Task: estimate the r²SCAN result for the (101) facet of Li2PtO2 in Immm.
Answer: ionization potential 3.65 eV